Computed values

Formula; Functional; Formation energy with respect to the atom in crystalline silicon [eV]; Energy change ΔE of the diffusion jump [eV]; E_m [eV]
Ga diffusion step at a thick interface between Si(001) and SiO₂ (model E, Si²⁺→O→Si²⁺ pathway across site 19, Si-O-Si 150°); HSE; 2.73; 0.01; 0.4
B migration along Se–Si⁴⁺–O (Se substituting for O) at the Si(001)/SiO₂ interface (model B, around site 27, Si–O–Si angles 153° and 144°); HSE; 1.86; 1.34; 2.92